First-principles data

DFT (PBEsol) predicts that wurtzite BeSe [P63mc] (+1.5% biaxial strain in the (0001) plane) has a lattice strain perpendicular to the (0001) planes of -0.519 %.
DFT (PBEsol) gives SnSi5C6 [No. 146] (+1.6% biaxial strain in the (0001) plane) a lattice strain perpendicular to the (0001) planes of -0.383 %.
DFT (PBEsol) gives cesium titanium bromide (CsTiBr3) [No. 194] (+2% biaxial strain in the (0001) plane) a lattice strain perpendicular to the (0001) planes of -0.869 %.
r2SCAN meta-GGA predicts that CdZn4S5 [P3m1] (+2% biaxial strain in the (0001) plane) has a lattice strain perpendicular to the (0001) planes of -1.210 %.
DFT (PBEsol) gives ordered Cs0.5Rb0.5Cl [No. 164] (+2% biaxial strain in the (0001) plane) a lattice strain perpendicular to the (0001) planes of -1.356 %.
DFT (PBEsol) predicts that InGaAlN3 [P3m1] (+1.5% biaxial strain in the (0001) plane) has a lattice strain perpendicular to the (0001) planes of -0.887 %.
DFT (PBEsol) gives hexagonal close-packed Mg (+1% biaxial strain in the (0001) plane) a lattice strain perpendicular to the (0001) planes of -0.598 %.
PBE+D3(BJ) gives scandium niobium selenide (ScNbSe4) [No. 187] (-2.4% biaxial strain in the (0001) plane) a lattice strain perpendicular to the (0001) planes of 2.027 %.
DFT (PBEsol) gives wurtzite MnN (+2% biaxial strain in the (0001) plane) a lattice strain perpendicular to the (0001) planes of -2.312 %.
DFT (PBEsol) gives EuGeN2 [No. 156] (-1% biaxial strain in the (0001) plane) a lattice strain perpendicular to the (0001) planes of 1.033 %.
DFT (PBEsol) predicts that ordered Si0.5Ge0.25Sn0.25 [No. 160] (-3.6% biaxial strain in the (0001) plane) has a lattice strain perpendicular to the (0001) planes of 2.177 %.
DFT (PBEsol) predicts that molybdenum chromium nitride (Mo3CrN4) [No. 187] (-1.6% biaxial strain in the (0001) plane) has a lattice strain perpendicular to the (0001) planes of 0.835 %.